Computed values

Ge–Si bond-breaking reaction of water with Ge(SiH3)(OH)2-SiH3 (a cluster mimicking SiGe) promoted by aqueous ethane-1,2-diamine, 3 further explicit waters, etchant at 1 mol/L, associative path
functional: LC-ωPBE-D3(BJ)/SMD//B3LYP-D4
remark: this method missed its lab check
reactant-complex free energy at 25 °C, referenced to the free reactants: 11.5 kJ/mol
Gibbs free energy at 25 °C of adduct intermediate Int1 referenced to the infinitely separated reactants: 44.1 kJ/mol
Gibbs energy at 25 °C of the second transition state, where the germanium–silicon bond breaks, referenced to infinitely separated reactants: 103.2 kJ/mol
G(INT2) − G(separated reactants) at 25 °C (bond broken, new group on the center): 96.6 kJ/mol
ΔG(separated reactants → H-transfer TS3) at 25 °C: 97.5 kJ/mol
Gibbs energy ΔG of the post-reactive complex relative to the reactants at infinite separation (25 °C): -6.7 kJ/mol

the aqueous cleavage of the Si-O bond of Si(OSiH3)2(CH3)-OSiH3 (a cluster model of a low-k organosilicate) by water (helped by H2SO4), 3 further explicit waters, etchant at 1 mol/L, its parts already together, associative path
functional: ωB97M-V/SMD//B3LYP-D4
remark: this method missed its lab check; in ωB97M-V/SMD it lies below a neighboring minimum, so is no barrier from that side
Gibbs activation energy ΔG‡ of TS1 measured from the separate reactants (2 H transfers with formation of the Si-O bond, 25 °C): 81.7 kJ/mol